- ordered LiTa1.75Nb1.25O8 (P1): DFT (PBEsol) transverse speed of sound in a polycrystal 3.023 km/s, elastic Debye temperature 444.6 K